DFT results

Calculations on LaCuZnAs2 in P3m1 with r2SCAN yield a static dielectric constant κ of 26.9.

With r2SCAN, we obtain for orthorhombic aluminum tungstate an atomization energy per atom with SOC of 6.35 eV/atom.

With HSE06 + SOC, we obtain for free holes in C12H24MgO2 in P-1 (remark: The holes are so heavy that they may hop rather than move in bands, which the calculation assumes) a peak thermoelectric power factor per relaxation time at 300 K of 1.4 ×10¹⁰ W/(m K² s), a peak thermoelectric power factor per relaxation time at 600 K of 0.79 ×10¹⁰ W/(m K² s) and a peak thermoelectric power factor per relaxation time at 900 K of 0.73 ×10¹⁰ W/(m K² s).

With r2SCAN, we obtain for rocksalt indium(III) arsenide a highest phonon frequency ω_max of 172 cm^-1, an average phonon frequency of 100 cm^-1, a Θ_D from the first moment of the phonon DOS of 192 K, a maximum phonon gap of 0 cm^-1, a zero-point energy of 18.6 meV/atom and a mass-specific isochoric heat capacity at 298 K of 0.257 J g⁻¹ K⁻¹. Experiment gives InAs (sphalerite, F-43m) a Debye temperature of 249 K (0 K).